ωB97M-V/SMD//B3LYP-D4 run on aqueous oxidation of the Si-Sb bond of Si(OH)3-SbH2 (a cluster model of antimony-doped silicon) by peracetic acid, 3 further explicit waters, etchant at 1 mol/L, a second alternative to the lowest path found, multistep oxidation (remark: this method missed its lab check; rough, as a constrained structure stands in for a saddle) finished: Gibbs free energy barrier at 25 °C (largest rise from the reactants or any preceding minimum) = 84.6 kJ/mol
ωB97M-V/SMD//B3LYP-D4 run on In–O bond scission in InCl2(H2O)-OIn(OH)2(H2O), a molecular model of In2O3, via acidic hydrolysis with H3O⁺ in water, extra explicit H2O: 3, etchant: 1 mol/L, reaction type: hydrolysis (remark: this method missed its lab check; the metal has fewer neighbors than in many solids, so may react far more easily than its film; the metal may hold too few waters; ωB97M-V's barriers on metals are below measured ones; forms with a further bridge, which can be much lower, were left out) finished: Gibbs free energy barrier at 25 °C (largest rise from the reactants or any preceding minimum) = 42.3 kJ/mol, log10 of the reaction rate per bond in 1/s from the Eyring equation at 25 °C with 1 M etchant = 5.4
ωB97M-V/C-PCM//B3LYP-D4 run on HF-induced splitting of Zr(OH)F2-OZr(OH)3 (ZrO2 model cluster) at its Zr–O bond with H3O⁺ as co-reactant under aqueous conditions, 3 additional explicit water molecules, 1 M preassociated etchant, incoming ligand binds to the metal first (remark: this method missed its lab check; the metal has fewer neighbors than in many solids, so may react far more easily than its film; the metal may hold too few waters; ωB97M-V's barriers on metals are below measured ones; forms with a further bridge, which can be much lower, were left out) finished: Gibbs free energy barrier at 25 °C (largest rise from the reactants or any preceding minimum) = 48.2 kJ/mol, log10(k_Eyring/s⁻¹) per bond at 25 °C with 1 mol/L pre-associated etchant = 4.4
PBE0-D3(BJ)/SMD//B3LYP-D4 run on the aqueous cleavage of the Mo-N bond of MoO2(OH)-NHMoO2OH (a cluster model of the oxidised surface of a nitride of Mo) by HF2⁻, 3 further explicit waters, etchant at 1 mol/L, an alternative to the lowest path found, a path on which the metal first binds the new group (remark: this method missed its lab check; the metal has fewer neighbors than in many solids, so may react far more easily than its film; the metal may hold too few waters; ωB97M-V's barriers on metals are below measured ones; forms with a further bridge, which can be much lower, were left out) finished: Gibbs free energy barrier at 25 °C (largest rise from the reactants or any preceding minimum) = 25.7 kJ/mol
ωB97M-V/C-PCM//B3LYP-D4 run on aqueous cleavage of the Ge-Ge bond of GeH-Ge at a corner of a ten-atom cage cut from germanium and capped with H, as on a (111) face (a cluster model of germanium) by HF, plus 3 explicit H2O, etchant conc. 1 M, proceeding directly with no adduct on a path other than the lowest found (remark: this method missed its lab check; rough, as a constrained structure stands in for a saddle; ωB97M-V's barriers for Ge and SiGe are far above those from measured etch rates) finished: Gibbs free energy barrier at 25 °C (largest rise from the reactants or any preceding minimum) = 216.2 kJ/mol
ωB97M-V/C-PCM//B3LYP-D4 run on Si(GeH3)(SiH3)(OH)-GeH3 + H2O2 reaction in water (Si–Ge bond oxidation, cluster model of SiGe), with 3 extra water molecules treated explicitly, 1 mol L⁻¹ etchant, oxidation via a multistep mechanism (remark: this method missed its lab check; ωB97M-V's barriers for Ge and SiGe are far above those from measured etch rates) finished: Gibbs free energy barrier at 25 °C (largest rise from the reactants or any preceding minimum) = 97.5 kJ/mol, log10 of the reaction rate per bond in 1/s from the Eyring equation at 25 °C with 1 M etchant = -4.3
ωB97M-V/C-PCM//B3LYP-D4 run on neutral aqueous hydrolysis of Si(OH)2F–OSi(OH)3 (a cluster mimicking SiO2) at the Si–O bond, no further explicit solvent waters, etchant at 1 M, associative pathway (remark: this method missed its lab check) finished: Gibbs free energy barrier at 25 °C (largest rise from the reactants or any preceding minimum) = 131.4 kJ/mol, log10(k_Eyring/s⁻¹) per bond at 25 °C in pure water = -10.2
ωB97M-V/C-PCM//B3LYP-D4 run on aqueous reaction of H3PO4 with Si(NH2)3–NH2 (a molecular model of silicon nitride) to cleave the Si–N linkage, explicit solvation by 2 further H2O, 1 mol dm⁻³ etchant, associative mechanism as an alternative to the lowest route found (remark: this method missed its lab check; ωB97M-V's Si-N barriers are far below those from measured etch rates) finished: Gibbs free energy barrier at 25 °C (largest rise from the reactants or any preceding minimum) = 64.8 kJ/mol
ωB97M-V/C-PCM//B3LYP-D4 run on splitting of Si(OH)3-OGe(OH)3 (model cluster for the oxide of SiGe) at its Si–O bond by H3PO4 together with H3O⁺ in aqueous medium, 3 extra explicit water molecules, etchant 1 M with components pre-complexed, second non-lowest alternative, associative route (remark: this method missed its lab check) finished: Gibbs free energy barrier at 25 °C (largest rise from the reactants or any preceding minimum) = 77.1 kJ/mol
ωB97M-V/C-PCM//B3LYP-D4 run on the aqueous oxidation of the Si-C bond of Si(OH)2F-CH3 (a cluster model of a low-k organosilicate) by peracetic acid, 3 further explicit waters, etchant at 1 mol/L, an alternative to the lowest path found, multistep oxidation (remark: this method missed its lab check; probably too high, as this functional overestimates saddles with a long O-O bond) finished: Gibbs free energy barrier at 25 °C (largest rise from the reactants or any preceding minimum) = 161.8 kJ/mol
ωB97M-V/C-PCM//B3LYP-D4 run on wet-etch step in which aqueous H3O⁺ breaks the Si-Br bond of Si(SiH3)3-Br (a model cluster for silicon previously etched with a halogen) by acid hydrolysis, 1 M etchant, 6 more waters treated explicitly, associative channel (remark: this method missed its lab check; probably too high, as the hydronium must stay beside the bond) finished: Gibbs free energy barrier at 25 °C (largest rise from the reactants or any preceding minimum) = 50.7 kJ/mol, log10 of the reaction rate per bond in 1/s from the Eyring equation at 25 °C with 1 M etchant = 3.9
ωB97M-V/C-PCM//B3LYP-D4 run on aqueous hydrolysis of the silicon model compound Si(SiH3)F2-SiH3 at the Si-Si bond, +4 explicit H2O, pure H2O, associative (remark: this method missed its lab check) finished: Gibbs free energy barrier at 25 °C (largest rise from the reactants or any preceding minimum) = 87.4 kJ/mol, log10(k_Eyring/s⁻¹) per bond at 25 °C in pure water = -2.5
ωB97M-V/SMD//B3LYP-D4 run on aqueous reaction of HF with SiF3–N(SiH3)2 (a molecular model of silicon nitride) to cleave the Si–N linkage, explicit solvation by 6 further H2O, 1 mol dm⁻³ etchant, associative mechanism as an alternative to the lowest route found (remark: this method missed its lab check; rough, as a constrained structure stands in for a saddle; ωB97M-V's Si-N barriers are far below those from measured etch rates) finished: Gibbs free energy barrier at 25 °C (largest rise from the reactants or any preceding minimum) = 37.9 kJ/mol
ωB97M-V/SMD//B3LYP-D4 run on HF-induced splitting of SiH3-GeH3 (SiGe model cluster) at its Si–Ge bond with H3O⁺ as co-reactant under aqueous conditions, 3 additional explicit water molecules, 1 M preassociated etchant, direct pathway without adduct formation (remark: this method missed its lab check; ωB97M-V's barriers for Ge and SiGe are far above those from measured etch rates) finished: Gibbs free energy barrier at 25 °C (largest rise from the reactants or any preceding minimum) = 118.6 kJ/mol, log10(k_Eyring/s⁻¹) per bond at 25 °C with 1 mol/L pre-associated etchant = -8.0
ωB97M-V/C-PCM//B3LYP-D4 run on aqueous Zn-Te scission with OH⁻ as the etching species (Zn(OH)(H2O)2-TeH cluster for ZnTe), extra explicit H2O: 3, etchant: 1 mol/L, reaction type: hydrolysis (remark: this method missed its lab check; the metal has fewer neighbors than in many solids, so may react far more easily than its film; the metal may hold too few waters; ωB97M-V's barriers on metals are below measured ones) finished: Gibbs free energy barrier at 25 °C (largest rise from the reactants or any preceding minimum) = 45.0 kJ/mol, log10 of the reaction rate per bond in 1/s from the Eyring equation at 25 °C with 1 M etchant = 4.9
LC-ωPBE-D3(BJ)/SMD//B3LYP-D4 run on aqueous reaction Si(NH2)F2-NHSiH3 + HF + H3PO4 (Si–N cleavage, silicon nitride cluster model), explicit solvation by 3 extra waters, 1 molar etchant in preassociated form, associative channel, distinct from the lowest channel identified (remark: this method missed its lab check; ωB97M-V's Si-N barriers are far below those from measured etch rates) finished: Gibbs free energy barrier at 25 °C (largest rise from the reactants or any preceding minimum) = 89.0 kJ/mol